Computed values

Formula & System & Theory & Remark & Result \\
\hline
C2/c BiO$_2$(100)/R$\bar{3}$m SrCN$_2$(01$\bar{1}$2) heterostructure & - & r2SCAN+rVV10 with HSE06 band edges & - & E$_v$(BiO$_2$) - E$_v$(SrCN$_2$) -1.71 eV; E$_c$(BiO$_2$) - E$_c$(SrCN$_2$) -3.81 eV \\
W(110) on ZnF2(110) (rutile structure) & - & r2SCAN+rVV10 with HSE06 band edges & - & n-type SBH 1.70 eV \\
β-(Al$_{0.375}$Ga$_{0.625}$)$_2$O$_3$–β-Al$_{0.75}$In$_{0.25}$GaO$_3$ heterointerface on β-Al$_{0.75}$In$_{0.25}$GaO$_3$(001) & - & a dielectric-dependent hybrid + SOC & - & E$_c$(β-Al0.75In0.25GaO3) - E$_c$(β-(Al0.375Ga0.625)2O3) -0.206 eV; calculated bandgap of β-(Al0.375Ga0.625)2O3 5.711 eV; calculated bandgap of β-Al$_{0.75}$In$_{0.25}$GaO$_3$ 5.496 eV \\
F$\bar{4}$3m ZnSe(111)A deposited on P2$_1$/m PbTi$_3$O$_7$(001) & - & r2SCAN+rVV10 & - & work of separation per unit area 0.82 J m-2; minimum interfacial distance 1.99 Å; interfacial dipole shift -0.35 eV \\
film of Be$_2$Fe on ZnO(0001) & - & DFT-r2SCAN & - & specific interface energy γ$_i$ -2.32 J m-2 \\
F-43m BeS(110) on Pca21 ZrO2(100) & - & r2SCAN+rVV10 with HSE06 band edges & - & E$_v$(BeS) - E$_v$(ZrO$_2$) 1.86 eV; E$_c$(BeS) - E$_c$(ZrO$_2$) 0.44 eV \\
Ge–GaAs$_{0.0625}$P$_{0.75}$Sb$_{0.1875}$ heterointerface on GaAs(110) & - & HSE06 + SOC & this method failed a lab check: barrier for electrons & E$_c$(GaAs$_{0.0625}$P$_{0.75}$Sb$_{0.1875}$) - E$_c$(Ge) 0.254 eV \\
Cu(001)/Si-terminated V$_3$Si(111) interface & - & r2SCAN+rVV10 & - & interface separation energy 3.32 J m-2; W$_{ad}$ (capped at 2γ_metal) 3.32 J m-2; contact angle θ 50 deg; interface spacing 1.21 Å \\
a-Hf$_{0.9}$Si$_{0.1}$O$_2$/4H-SiC gate stack & - & dielectric-dependent PBE0 & a learned potential made the glass & calculated E$_g$,ins 6.477 eV \\
film of BeAu on Si(110) & - & DFT-r2SCAN & - & specific interface energy γ$_i$ 0.94 J m-2 \\
P$\bar{6}$m2 MoP(10$\bar{1}$0) deposited on Pnma SrSnO$_3$(001) & - & r2SCAN+rVV10 & this method failed a lab check: work of separation & work of separation per unit area 1.62 J m-2 \\
Y in place of Ti at the interface of C54-TiSi2(010) on Si(001) & 1.35×10¹⁴ per cm² & DFT-r2SCAN & an idealized interface; this method failed its lab check & Schottky barrier height change for electrons relative to the clean interface -0.04 eV \\
Ni$_3$Nb/a-HfSiO$_4$ interface & - & DFT-r2SCAN & a learned potential made the glass; this method failed a lab check: effective work function on HfO₂ & effective metal work function 4.415 eV \\
AgSbO3/BiAl0.25Sc0.75O3 on AgSbO3(001) & - & a dielectric-dependent hybrid + SOC & this method failed a lab check: barrier for electrons & E$_c$(BiAl$_{0.25}$Sc$_{0.75}$O$_3$) - E$_c$(AgSbO$_3$) 2.583 eV \\
Mo with Co in solid solution (700 K) & - & DFT-r2SCAN & - & GB segregation free energy -0.950 eV; strongest segregation energy -1.295 eV; excess volume per solute atom -3.508 Å3 \\
Ta2B on GaN(000-1) & - & DFT-r2SCAN & - & specific interface energy γ$_i$ 1.41 J m-2 \\